DFT results

Formula, Space group, Functional, Heat of formation [eV/atom]
Sr3Y(BO3)3, R-3, r²SCAN, -3.18